Calculated properties

crystal  system  method  remark  result
amorphous Al2O3 with 7.2×10¹⁴ OH/cm²  reaction [C4H10O3P]* + Mo(PhEt)2 → [C4H10O3P]Mo(PhEt)* + PhEt (Mo(PhEt)2 = bis(ethylbenzene)molybdenum) at a full inhibitor layer of butylphosphonic acid (bound by BuPO3H2 + OH* → PC4H10O3* + H2O; 5.4 per nm²), surface cell area 1.11 nm²  HSE06-D3(BJ)//r2SCAN+rVV10  not checked against measurements; from a constrained structure, not a true saddle; one patch of a glass that a learned potential made; the constraint may raise the top; the reference layer relaxed to a lower form; the slab has a lower form  apparent barrier (transition state vs. separated reactants) 3.29 eV
non-crystalline Si3N4 with 4.3 surface NH2 and 4.3 surface NH per square nanometer  reaction N-H* + Ru(PhEt)(Et-chd) → N-Ru(Et-chd)(PhEt·H)* (Ru(PhEt)(Et-chd) = (1-ethyl-1,4-cyclohexadiene)(ethylbenzene)ruthenium) at a full inhibitor layer of acetylacetone (enol) (bound by Hacac + NH2* → C5H7O2* + NH3; 3.4 per nm²), less one molecule per cell,, surface cell area 1.16 nm²  HSE06-D3(BJ)//r2SCAN+rVV10  not checked against measurements; a higher saddle may lie on the way; its edge-sharing tetrahedra may be unusually reactive; one patch of a glass that a learned potential made; the slab has a lower form  apparent barrier (transition state vs. separated reactants) 2.29 eV; activation barrier relative to the adsorbed state 3.13 eV; ΔE_TS, inhibited minus uninhibited surface, each at its best site 1.32 eV
Cu (111), bare  reaction Ta(NMe2)5 → Ta(NMe2)4* + NMe2* (Ta(NMe2)5 = pentakis(dimethylamido)tantalum) at a full inhibitor layer of butanethiol (bound by BuSH → C4H9S* + ½ H2; 6.1 per nm²), surface cell area 1.48 nm²  optB88-vdW//r2SCAN+rVV10  not checked against measurements; a higher saddle may lie on the way; a surface atom is drawn up, over an unknown barrier; from a constrained structure, not a true saddle  apparent barrier (transition state vs. separated reactants) 2.24 eV; activation barrier relative to the adsorbed state 2.97 eV; ΔE_TS, inhibited minus uninhibited surface, each at its best site 2.17 eV
amorphous SiO2 network  reaction Si-O + NH3 → Si-NH2 + H-O of one molecule with one Si-O bond, one scissile bond of 1.63 Å selected for a low-lying transition state, with 4 O around the target Si and 2 Si around the leaving O, whose other bond is at 143° to it  r2SCAN on r2SCAN+rVV10 geometries  barely checked against measurements; a learned potential made the glass; probably about 0.2 eV too low, to judge by coupled cluster on molecules  barrier height ΔE‡ relative to the infinitely separated molecule and glass 0.60 eV
W (110), bare  reaction Ru(EtCp)2 → Ru(EtCp)* + EtCp* (Ru(EtCp)2 = bis(ethylcyclopentadienyl)ruthenium) at a full inhibitor layer of butanethiol (bound by BuSH → C4H9* + S* + ½ H2; 2.7 per nm²), surface cell area 1.48 nm²  r2SCAN+rVV10  not checked against measurements; a structure isn't fully relaxed; from a constrained structure, not a true saddle; the inhibitors move aside, over an unknown barrier  apparent barrier (transition state vs. separated reactants) 3.56 eV; activation barrier relative to the adsorbed state 4.48 eV; ΔE_TS, inhibited minus uninhibited surface, each at its best site 6.97 eV
Ru (0001), bare  reaction Ru(tmm)(CO)3 → Ru(tmm)(CO)2* + CO* (Ru(tmm)(CO)3 = tricarbonyl(trimethylenemethane)ruthenium) at a full inhibitor layer of (dimethylamino)trimethylsilane (bound by SiMe3(NMe2) → SiC5H14N* + ½ H2; 1.9 per nm²), surface cell area 1.57 nm²  optB88-vdW//r2SCAN+rVV10  not checked against measurements; the inhibitors move aside, over an unknown barrier; the top may be a constrained point on the way into the layer  apparent barrier (transition state vs. separated reactants) 0.58 eV; ΔE_TS, inhibited minus uninhibited surface, each at its best site 3.73 eV
pristine TiN(100)  reaction [C2H5S]* + Ru(tmm)(CO)3 → [C2H5S]Ru(tmm)(CO)2* + CO (Ru(tmm)(CO)3 = tricarbonyl(trimethylenemethane)ruthenium) at a full inhibitor layer of ethanethiol (bound by EtSH → C2H5S* + ½ H2; 5.0 per nm²), less one molecule per cell,, surface cell area 1.78 nm²  r2SCAN+rVV10  not checked against measurements; an unconfirmed saddle  apparent barrier (transition state vs. separated reactants) 0.71 eV; activation barrier relative to the adsorbed state 1.77 eV